freestanding Hf0.5Zr0.5O2 membrane with (100) faces and 6 cation layers, derived from the polar oIII polymorph (Pca2_1), polar axis c, Hf and Zr in alternate planes, 1×2 cell, bare, doped with 2 Nd for Hf and 1 O vacancy per 51 Å² cell, dopants in the second cation layer at the face with the lower vacuum level before doping; PBEsol on r²SCAN+rVV10 geometries (remark: the same calculation in r2SCAN+rVV10 missed its lab check; the doped film is only metastable; the doped film is only metastable with the dopants in the middle); segregation energy from the film center, negative if favorable -0.019 eV per Nd